an adlayer of MeCp on Rh(211), 1.07 nm² cell
functional: optB88-vdW//rev-vdW-DF2
remark: not checked against measurements
adlayer formation energy per adsorbate at 0.9/nm², with gaseous CH$_{4}$ and H$_{2}$ as reference states: 3.93 eV
adlayer formation energy per adsorbate at 1.9/nm², with gaseous CH$_{4}$ and H$_{2}$ as reference states: 3.99 eV
adlayer formation energy per adsorbate at 2.8/nm², with gaseous CH$_{4}$ and H$_{2}$ as reference states: 4.25 eV

4H-silicon carbide, calcium at the silicon position, Si_k site, net magnetic moment 2 μB when the charge is 0 and 1 μB when it is -1
functional: DFT-r2SCAN
remark: the spin is unsure; from an extrapolated curve; such barriers missed their lab check, and real ones can be far lower
hole capture barrier E$_{b}$ (classical, CCD, initial charge state q = -1): 0.33 eV

an isolated pair of neutral Ca and Sb atoms, lowest electronic state found, classical scattering by the repulsive part of the potential, by centre-of-mass energy
functional: scalar-relativistic r2SCAN
remark: not checked against measurements
σ$_{m}$ at 100 eV: 4.81 Å²
σ$_{m}$ at 300 eV: 2.84 Å²
σ$_{m}$ at 1000 eV: 1.44 Å²
σ$_{m}$ at 3000 eV: 0.715 Å²

the reaction Hf(N(CH3)2)(NH)* + H* → Hf(NH)* + HN(CH3)2* on Hf/N-terminated HfN(100)
functional: RPBE//rev-vdW-DF2
remark: this method puts whole depositions too far uphill; the program warned about an electronic state
ΔE$_{r}$ (each adsorbed species calculated separately): 1.50 eV

FSG (SiOF) with 7 at.% F (modeled as Si$_{36}$F$_{8}$O$_{68}$), reaction Si-F + H2O → Si-OH + HF of one molecule with one Si-F bond, for a single site chosen for its low-energy transition state, bond length 1.58 Å, the Si under attack bound to 1 F and 3 O and the departing F to 1 Si
functional: PBE0-D3(BJ) on r2SCAN+rVV10 geometries
remark: the same calculation in r2SCAN+rVV10 missed its lab check on reaction energies; the glass is a bond-switching model
energy change on reaction (starting from the free gas and the empty glass, by-product lost to the gas phase, negative if energetically favoured): 0.24 eV

gaseous Si(OMe)3(OCH2CF3), name: trimethoxy(2,2,2-trifluoroethoxy)silane
functional: ωB97M-V//ωB97X-D3(BJ)
energy change of the cation on relaxation from the neutral geometry: -0.86 eV

amorphous In-Zn oxide (In:Zn = 1:1), O atom (bonded to 4 In; to 3 In without the defect; 3.47 Å from the defect) at an O vacancy holding one H (charge +1; as H on metal; the missing O was bonded to 4 In; nearest metals In at 2.1 Å, In at 2.1 Å, In at 2.4 Å, In at 2.5 Å and In at 3.6 Å)
functional: HSE06 on r2SCAN geometries
remark: such values missed their lab check; a learned potential made the glass
C_Q(¹⁷O): 3.26 MHz

monoclinic ordered Hf$_{0.5}$Zr$_{0.5}$O$_{2}$ (space group No. 7), lanthanum at the zirconium position, polar orthorhombic phase, Hf and Zr in alternate (001) planes, charge 0, spin 1/2, about C1 symmetry, nucleus: Hf with 7 O at 2.01 to 2.34 Å, 2.08 Å from the atom with the most spin
functional: DFT-HSE06
remark: a lower, rearranged state exists; the isotropic part lacks core polarization
hafnium-177 hyperfine interaction tensor eigenvalue closest to zero: -23.2 MHz
¹⁷⁷Hf A-tensor eigenvalue of intermediate magnitude: -24.2 MHz
principal component of A(¹⁷⁷Hf) with the largest absolute value: -26.7 MHz

c-silicon, iridium on a lattice site, charge-neutral, 1 unpaired spin
functional: HSE06 (partly with r2SCAN force constants) + T-matrix
remark: not checked against measurements; leaves out scattering by the defect's spin or reorientation; rough, as its electronic state depends on the k-points
resonance frequency for phonon scattering: 1.7 THz

trisilylamine adsorbed on a free monolayer of h-BN, coverage 0.74 × 10¹⁴ cm⁻², molecular state
functional: rev-vdW-DF2//r2SCAN+rVV10
remark: not checked against measurements
ΔE$_{ads}$ (negative means binding): -0.48 eV

gas-phase abstraction reaction of IrF$_{6}$ with SiH$_{3}$ to give IrF$_{5}$ and SiH$_{3}$F
functional: ωB97X-D3(BJ)
distance between the Ir and F atoms of the reacting bond in the first reactant: 1.83 Å
Mayer bond order of the reacting Ir-F bond in the first reactant: 0.96
Hirshfeld charge q_Ir in reactant 1: 0.87 e

bare W(110), surface W atom (bonded to 2 H and 10 W, and to C of the adsorbate; level with the adsorbate-free surface's top heavy atom) beside reacted Hf(NMe2)4 (split into C8H23HfN4 (on W) and H (on W)), coverage 0.88 per nm²
functional: r2SCAN ΔSCF on r2SCAN+rVV10 geometries
remark: its lab check passed, but had no case like this; other products may be lower
W 4f7/2 binding energy (referenced to the Fermi level, calibrated to one measured line): 31.31 eV
W 4f7/2 core-level shift with respect to the substrate line: -0.08 eV
initial-state contribution to the W 4f7/2 core-level shift relative to the substrate peak: 0.05 eV
W 4f7/2 XPS shift due to final-state effects, measured from the substrate's own peak: -0.13 eV

Bi single atom on suspended monolayer h-BN with a single V_N defect, adsorbed from above
functional: r2SCAN+rVV10
remark: this method missed its lab check
z coordinate relative to the sheet's mid-plane: 1.98 Å

amorphous mixed oxide of indium, gallium and zinc in the atomic proportions 1:2:1, O atom (bonded to 2 Ga and 1 Zn; 2.57 Å from the defect) at interstitial H (charge +1; as a hydroxyl; nearest metals Zn at 2.4 Å, In at 2.6 Å, In at 2.6 Å, Ga at 2.9 Å and Ga at 3.0 Å)
functional: LAK on r2SCAN geometries
remark: such values missed their lab check; a learned potential made the glass
C_Q(¹⁷O): 4.69 MHz

GaN(10-10) surface with every topmost Ga capped by one NH$_{2}$ and every topmost N by one H, surface N atom (bonded to H and Ga, and to Hf of the adsorbate; accepting an H bond from N, donating an H bond to N; level with the adsorbate-free surface's top heavy atom) beside the adsorbed product of the step N-H* + HfCl4 → N-HfCl3* + HCl, adsorbate coverage of 1.01 per nm²
functional: PBEsol ΔSCF on r2SCAN+rVV10 geometries
remark: its lab check passed, but had no case like this; the product may have lower forms
N 1s XPS peak position on a binding-energy scale zeroed at the adsorbate-free surface's vacuum level and calibrated with one measured line: 400.96 eV
N 1s core-level shift with respect to the substrate line: -0.28 eV

OSG (SiCOH) with two methyl groups per three Si atoms (modeled as Si$_{27}$C$_{18}$O$_{45}$H$_{54}$), one HCl molecule
functional: transition-state theory on rev-vdW-DF2 on r2SCAN+rVV10 geometries
remark: not checked against measurements; the glass is a bond-switching model; may hold only below about 10^5 Pa; uncertain by an order of magnitude or more; a real film may be far more permeable; in some cells one of the path's saddles is unconfirmed, so the barrier may be too low, or a lower path may be missing, or the top is approximate, as no saddle converged, or what the saddle joins is unconfirmed
log10 permeability in mol/(m s Pa) at 25 °C (dilute-gas limit, median of 5 cells): -17.8

gas-phase reaction Hf(nPr)4 → HfH(nPr)3 + propene
functional: PBE0-D3(BJ)
remark: not checked against measurements
reaction enthalpy at 298 K: 128.6 kJ/mol
entropy of reaction at 298 K and 1 bar: 177 J/(mol K)

the gas-phase ligand exchange NbF5 + SiH2Cl2 → NbHF4 + SiHCl2F
functional: transition-state theory with Eckart tunneling on CCSD(T)//ωB97X-D3(BJ)
remark: not checked against measurements; its basis overbinds saddles with such heavy atoms, so the barrier is probably too low
log10 of the bimolecular rate constant in cm³/(molecule·s) at 100 °C (high-pressure limit): -23.9
log10 of the bimolecular rate constant in cm³/(molecule·s) at 200 °C (high-pressure limit): -22.0
log10 of the bimolecular rate constant in cm³/(molecule·s) at 300 °C (high-pressure limit): -20.7
log10 of the bimolecular rate constant in cm³/(molecule·s) at 400 °C (high-pressure limit): -19.8

baddeleyite (zirconia), magnesium at the zirconium position, charge -1, spin 1/2, about C1 symmetry, nucleus: Zr with 7 O at 2.05 to 2.25 Å, 2.25 Å from the atom with the most spin
functional: PBEsol on HSE06 geometries
remark: this charge is never the stable one; the isotropic part is numerically unsure by about 3 MHz; the isotropic part lacks core polarization
isotropic ⁹¹Zr HFCC: 8.48 MHz

YAl3N4 (space group Cm), Mo on Y's site, an ordered alloy
functional: DD-RSH-CAM
remark: less sure for a partly filled d or f shell
(3+/2+) thermodynamic transition level above the valence band edge: 1.35 eV
(3+/2+) thermodynamic transition level below the conduction band edge: 2.92 eV
(2+/1+) thermodynamic transition level above the valence band edge: 2.25 eV
(2+/1+) thermodynamic transition level below the conduction band edge: 2.02 eV
(1+/0) thermodynamic transition level above the valence band edge: 3.41 eV
donor ionization energy (1+/0): 0.86 eV

vacant O site in low-density amorphous InGaZnO$_{4}$ (mass density 4.75 g/cm³), structure 8, 168 atoms per cell
functional: r2SCAN + transition-state theory
remark: a learned potential made the glass; not checked against measurements; corrected for the glass's own relaxation; a lower path may be missing
activation energy E$_{a}$ for diffusion of the defect with charge +2 between 100 and 400 °C: 1.55 eV
log10 of the Arrhenius prefactor of the diffusivity in cm²/s for charge +2 between 100 and 400 °C: -2.3

O$_{3}$ adsorbed at aminated monoclinic HfO$_{2}$(001) (bridging NH$_{2}$: 3.8 nm⁻², bridging OH: 3.8 nm⁻²), coverage 0.95 × 10¹⁴ cm⁻², molecular state
functional: HSE06-D3//r2SCAN+rVV10
remark: not checked against measurements; the surface is metastable, as it has a lower form; at best metastable, as a reacted form is lower in r2SCAN+rVV10; a bond of the surface opens
ΔE$_{ads}$ (negative means binding): -1.23 eV

α-quartz silica (space group No. 154), hafnium at the silicon position
functional: r2SCAN with HSE06 band edges + a polaron self-interaction correction
zero-phonon transition energy for electron capture by the q = +1 defect: 6.96 eV
reorganisation energy λ for electron capture by a centre of charge +1: 3.64 eV
average phonon energy ⟨ħω⟩ for electron trapping at a defect of charge +1: 46 meV
classical electron capture barrier ΔE$_{b}$ (initial charge +1): 0.76 eV
emission linewidth at room temperature for electron capture by the +1 charge state: 1.14 eV

amorphous In-Ga-Zn oxide (In:Ga:Zn = 1:1:4), O atom (neighbours Ga at 1.86 Å (which has 4 O), Zn at 1.96 Å (3 O), In at 2.09 Å (5 O); 2.67 Å from the defect) at an O vacancy (charge +1; the missing O was bonded to 1 In and 2 Zn; nearest metals Zn at 1.6 Å, Zn at 1.7 Å, Zn at 2.7 Å, In at 3.0 Å and In at 3.1 Å)
functional: DFT-r2SCAN
remark: not checked against measurements; a learned potential made the glass; it may ionize in a larger cell; this form is never the stable one in HSE06
oxygen-17 isotropic hyperfine coupling (HFC): -30.8 MHz
smallest-magnitude ¹⁷O A-tensor principal component: -23.0 MHz
principal ¹⁷O hyperfine coupling constant of intermediate magnitude: -23.3 MHz
largest-magnitude ¹⁷O A-tensor principal component: -46.0 MHz

NH$_{2}$/RuAl(110), clean surface, coverage 1.00 × 10¹⁴ cm⁻², molecular state
functional: r2SCAN+rVV10
Bader net charge on the adsorbed molecule or its fragments: -0.38 e
ΔΦ: -0.40 eV
magnitude of the net Hirshfeld spin moment on the adsorbate: 0.00 Bohr magnetons

splitting of Mo(CH$_{3}$)Cl* into co-products MoCl* and CH$_{3}$* on the (110) face of molybdenum
functional: optB88-vdW//rev-vdW-DF2
remark: the same calculation in rev-vdW-DF2 missed its lab check
transition-state energy relative to the adsorbed reactant: 0.84 eV

the reaction Ni(PF3)2* → Ni(PF3)* + PF3* on Al/Ni-terminated NiAl(110)
functional: harmonic transition-state theory on r2SCAN+rVV10//rev-vdW-DF2
remark: the same calculation in rev-vdW-DF2 missed its lab check on barriers
log10 of the forward rate constant in s⁻¹ at 200 °C: 6.8
log10 of the forward rate constant in s⁻¹ at 300 °C: 7.8
log10 of the forward rate constant in s⁻¹ at 400 °C: 8.5
log10(k$_{rev}$/s⁻¹) at 300 °C, per site at unit coverages: 10.6

Al(CH3CH(CH2)CH3)2(CH3) adsorbed on Al-terminated γ-TiAl(110)
functional: rev-vdW-DF2
remark: this method missed its lab check
binding energy to the surface (negative if bound): -1.21 eV
formation energy relative to Al(s), CH$_{4}$(g) and H$_{2}$(g): 4.67 eV

an intermediate of the gas-phase ligand exchange WOCl4 + Al(CH3)3 → WO(CH3)Cl3 + Al(CH3)2Cl, singlet, with both the old and the new bonds
functional: ωB97M-V//ωB97X-D3(BJ)
remark: not checked against measurements
enthalpy relative to the separated reactants at 298 K: -42.8 kJ/mol

diamond-cubic Ge (space group Fd-3m), vacancy of Ge next to interstitial H, net spin 1 μB at charge -2 and 0 μB at charge -3
functional: DFT-r2SCAN
remark: less sure for a partly filled level; one charge would lose its carrier to a band; depends on the cell's size; such values missed their lab check
structural relaxation energy of the q = -2 state from the atomic positions of the q = -3 state: 0.04 eV
dimensionless Huang–Rhys coupling constant S for the defect relaxing in charge state -2 from its charge -3 geometry: 2.6
effective phonon energy at charge -2, -2/-3 configuration coordinate: 14 meV
structural relaxation energy of the q = -3 state from the atomic positions of the q = -2 state: 0.04 eV
dimensionless Huang–Rhys coupling constant S for the defect relaxing in charge state -3 from its charge -2 geometry: 3.0
effective phonon energy at charge -3, -2/-3 configuration coordinate: 15 meV

reaction Ru(tmm)(CO)3* → Ru(CH2C(CH)CH2)(CO)3* + H* on Ru(0001) precovered with 10.1 O per nm², 1.59 nm² cell, tmm: trimethylenemethane
functional: harmonic transition-state theory on rev-vdW-DF2
remark: this method missed its lab check on clean surfaces' barriers; may be too fast, as any rise to the separated fragments isn't counted
log10 of the forward rate constant in s⁻¹ at 200 °C: 4.0
log10 of the forward rate constant in s⁻¹ at 300 °C: 5.5
log10 of the forward rate constant in s⁻¹ at 400 °C: 6.6
log10 of the reactive sticking probability at 300 °C, assuming no blocking by the layer: -1.3

TiN(111), with a full layer of O in the places of the next N, and H on one O in three, F atom (bonded to Ti of the surface) of adsorbed atomic F, coverage 1.08 per nm²
functional: RPBE ΔSCF on r2SCAN+rVV10 geometries
remark: its lab check passed, but had no case like this; an idealized termination; a bond of the surface opens; the hole is probably overscreened in this small cell
F 1s binding energy (referenced to the Fermi level, calibrated to one measured line): 685.21 eV